Calculated properties

intermetallic La2Ni3Zn5 in No. 115, neutral Ni vacancy defect (5-fold site), 30-atom host supercell by DFT (LDA) -> density of states within about 0.4 eV of the Fermi level 0.673 states/eV per atom
A15 IrMo3, substitutional Mg impurity at the Ir site, substitution level 1/8 by DFT (r2SCAN) -> density of states within about 0.4 eV of the Fermi level 0.975 states/eV per atom
intermetallic SrHg2InBi in No. 12 by r2SCAN+rVV10 -> density of states within about 0.4 eV of the Fermi level 0.265 states/eV per atom
Sc3GeS2 in No. 164 by HSE12s -> density of states within about 0.4 eV of the Fermi level 0.307 states/eV per atom
Sc2Si3 (scandium silicide) in No. 43 by HISS -> density of states within about 0.4 eV of the Fermi level 0.271 states/eV per atom
intermetallic LaRuPd2Al4 in No. 166, neutral N interstitial, 32-atom host supercell by DFT (r2SCAN) -> density of states within about 0.4 eV of the Fermi level 0.351 states/eV per atom
intermetallic AgCu8In3 in No. 156, neutral In vacancy defect (next to 12 Cu and 4 In), 36-atom host supercell by hybrid DFT (HSE06) -> density of states within about 0.4 eV of the Fermi level 0.274 states/eV per atom
intermetallic CrIr2Rh in No. 119, neutral Rh vacancy defect, 32-atom host supercell by r2SCAN+rVV10 -> density of states within about 0.4 eV of the Fermi level 0.960 states/eV per atom, spin polarisation near the Fermi level 11.92 %, net spin moment of the cell 17.24 μB, largest spin moment on one atom 2.648 μB
layered perovskite RuSr2O4, substitutional Cl impurity at the O site (next to 2 Ru), with 5% chlorine by DFT (PBEsol) -> density of states within about 0.4 eV of the Fermi level 0.448 states/eV per atom
6R-TaS2 by LDA+SOC -> density of states within about 0.4 eV of the Fermi level 0.518 states/eV per atom
BaPt4Ge12 in Im-3 by SOGGA -> density of states within about 0.4 eV of the Fermi level 0.490 states/eV per atom
HfPo in No. 194 by DFT (PBEsol) -> density of states within about 0.4 eV of the Fermi level 0.411 states/eV per atom
Lu4Te2SeS in No. 10 by DFT (r2SCAN) -> density of states within about 0.4 eV of the Fermi level 0.351 states/eV per atom, shear modulus (Hill average) 34.88 GPa, Young's modulus (Hill average) 91.43 GPa, Poisson's ratio (Hill average) 0.311, longitudinal speed of sound in a polycrystal 3.707 km/s, transverse speed of sound in a polycrystal 1.943 km/s
D019 WCo3 in P63/mmc, Ga substituting for Co, 5.56% Ga by DFT (r2SCAN) -> density of states within about 0.4 eV of the Fermi level 0.628 states/eV per atom, spin polarisation near the Fermi level 5.58 %, net spin moment of the cell 8.258 μB, largest spin moment on one atom 0.974 μB
intermetallic Cu8Al3 in No. 12 by DFT (LDA) -> density of states within about 0.4 eV of the Fermi level 0.269 states/eV per atom
Co3Sn7 in Im-3m, Ga substituting for Sn (7-fold site), 1 in 28 by HISS -> density of states within about 0.4 eV of the Fermi level 0.248 states/eV per atom
La2Cu3AuAs4 (lanthanum copper gold arsenide) in No. 21, substitutional Sb impurity at the As site (site 3 of 3), substitution level 1/12 by DFT (PBEsol) -> density of states within about 0.4 eV of the Fermi level 0.246 states/eV per atom
SrHf3N4 (strontium hafnium nitride) in No. 194, substitutional O impurity at the N site (6-fold site), substitution level 1/24 by DFT (PBEsol) -> density of states within about 0.4 eV of the Fermi level 0.225 states/eV per atom
intermetallic PdNiAuIn in No. 47 by MS1 -> density of states within about 0.4 eV of the Fermi level 0.489 states/eV per atom
filled skutterudite Ru4NdSb12, neutral antisite Sb on the Ru sublattice, 34-atom host supercell by DFT (PBEsol) -> density of states within about 0.4 eV of the Fermi level 0.534 states/eV per atom, spin polarisation near the Fermi level 58.80 %, net spin moment of the cell 7.039 μB, largest spin moment on one atom 3.264 μB
V4GaSiN2 in P-6m2 by rSCAN -> density of states within about 0.4 eV of the Fermi level 0.733 states/eV per atom
intermetallic Ca3Pd2Sn3 in No. 2, neutral Sn vacancy defect (3-fold site), 32-atom host supercell by vdW-DF3-opt2 -> density of states within about 0.4 eV of the Fermi level 0.436 states/eV per atom
La2Pd4AgSi3 in P-4m2, Sb substituting for Si (4-fold site), 1 in 12 by r2SCAN+SOC -> density of states within about 0.4 eV of the Fermi level 0.516 states/eV per atom
PdGeTe in P213, neutral Pd-on-Te antisite, 24-atom cell by hybrid DFT (HSE06) -> density of states within about 0.4 eV of the Fermi level 0.308 states/eV per atom
intermetallic Ir4Sn3Pb in No. 44 by DFT (r2SCAN) -> density of states within about 0.4 eV of the Fermi level 0.416 states/eV per atom, energy of mixing from IrSn and IrPb in the P63/mmc structure 2.107 meV/atom
CuTeSe in P213 by hybrid DFT (HSE06) -> density of states within about 0.4 eV of the Fermi level 0.508 states/eV per atom
intermetallic MgPd2Cu in No. 123 by HISS -> density of states within about 0.4 eV of the Fermi level 0.184 states/eV per atom
Ni7GaP2 (nickel gallium phosphide) in No. 139, neutral Ni vacancy defect (12-fold site), 50-atom host supercell by hybrid DFT (HSE06) -> density of states within about 0.4 eV of the Fermi level 0.300 states/eV per atom
Fe4PdNi7 in P-1, neutral Fe vacancy (next to 3 Fe and 9 Ni), 24-atom cell by r2SCAN+rVV10 -> density of states within about 0.4 eV of the Fermi level 0.799 states/eV per atom, spin polarisation near the Fermi level -63.94 %, net spin moment of the cell 31.9 μB, largest spin moment on one atom 3.193 μB
SnSi7C2 in Cm, neutral C vacancy (next to 2 Si), 30-atom cell by rev-vdW-DF2 -> density of states within about 0.4 eV of the Fermi level 0.201 states/eV per atom
Na6CdGe2 (sodium cadmium germanide) in No. 12, substitutional In impurity at the Cd site, substitution level 1/4 by DFT (LDA) -> density of states within about 0.4 eV of the Fermi level 0.238 states/eV per atom
intermetallic CoNi4 in No. 12 by DFT (PBEsol) -> density of states within about 0.4 eV of the Fermi level 1.357 states/eV per atom, spin polarisation near the Fermi level -64.43 %, largest spin moment on one atom 1.656 μB